Q: What does GGA-PBEsol give for WPt12 [Im-3]?
A: The lowest optical-branch frequency at the BZ center (negative for an imaginary mode) is 61.24 cm^-1.

Task: estimate the MS-B86bl result for a neutral U-on-Ba antisite defect (UBa) in cubic double perovskite Ba2UZnO6 (40-atom supercell).
Answer: net spin magnetisation per cell 4 μB and maximum spin magnetic moment on a single atom 1.480 μB

Q: What does LDA give for ordered NiGe0.25Si0.75 [Pmn21, no. 31] (remark: doubtful: it includes the strain energy of another functional's geometry)?
A: The ΔHf is -0.47 eV per atom.

Q: What does LDA give for a Cr dopant on a Rh site (CrRh) in CsCl-type RhIn (1 out of 16) (remark: doubtful: it includes the strain energy of another functional's geometry)?
A: The substitutional energy is 2.13 eV.

Q: What does SevenNet-l3i5 (machine-learned potential) give for a neutral vacant In site (VIn) (next to 4 As) in ordered InAs0.8Sb0.2 [Cm, no. 8] (pure-element reservoirs, 30-atom supercell)?
A: The energy of formation is 1.61 eV.

Q: What does vdW-DF-cx give for a neutral Hf-on-Ir antisite defect (HfIr) (11-fold site) in hafnium iridium silicide HfIr6Si4 [P-6m2, no. 187] (33-atom supercell)?
A: The DOS within ~0.4 eV of EF is 0.372 states/eV per atom.

Task: estimate the HSE result for the (100) surface of molybdenum nickel silicide MoNi2Si2 [P4/mbm, no. 127] (13.4 Å thick).
Answer: computed band gap Eg 0.00 eV

Task: estimate the r2SCAN+rVV10 result for the (110) surface of Hf3Cu intermetallic [P4/mmm, no. 123] (8.8 Å thick).
Answer: electron work function 4.13 eV